Q: What does r2SCAN meta-GGA give for NdCoSi in I4<sub>1</sub>md, No. 109?
A: The ρ is 6.50 g/cc, the energy relative to competing phases is 139 meV/atom and the density of states at the Fermi level is 0.50 per eV per atom.

Q: What does r2SCAN meta-GGA give for CaZnHf<sub>2</sub>N<sub>4</sub> in P2/m, No. 10?
A: The ρ is 8.55 g/cc, the energy relative to competing phases is 17 meV/atom and the E<sub>coh</sub> is 5.91 eV/atom.

Q: What does r2SCAN meta-GGA give for wurtzite ZnO in P63mc (no spin)?
A: The ρ is 5.72 g/cc and the E<sub>coh</sub> is 3.79 eV/atom.
In the lab, ZnO (P63mc) shows a cohesive energy of 728.18 kJ/mol (atomisation enthalpy at 298 K). In the lab, ZnO (zincite, P63mc) shows a density of 5.61 g/cm³.

Q: What does r2SCAN meta-GGA give for Ca(BrO<sub>3</sub>)<sub>2</sub> in Fdd2, No. 43?
A: The ρ is 3.70 g/cc, the energy relative to competing phases is 98 meV/atom and the E<sub>coh</sub> is 3.11 eV/atom.

Q: What does r2SCAN meta-GGA give for Ag2IrWO6 in P-1?
A: The ρ is 8.35 g/cc, the energy relative to competing phases is 51 meV/atom, the E<sub>coh</sub> is 5.01 eV/atom and the density of states at the Fermi level is 0.16 per eV per atom.

Q: What does r2SCAN meta-GGA give for Ti3FeC4 in Cmmm?
A: The ρ is 5.32 g/cc, the energy relative to competing phases is 227 meV/atom, the E<sub>coh</sub> is 6.65 eV/atom and the density of states at the Fermi level is 0.20 per eV per atom.

Task: estimate the r2SCAN meta-GGA result for Nb3N4 in P-3.
Answer: ρ 6.99 g/cc, energy relative to competing phases 50 meV/atom, E<sub>coh</sub> 6.66 eV/atom and density of states at the Fermi level 0.28 per eV per atom

Task: estimate the r2SCAN+rVV10 result for CsPbBSe<sub>3</sub> in Pnma, No. 62 (NSP calculation).
Answer: ρ 4.92 g/cc and E<sub>coh</sub> 3.73 eV/atom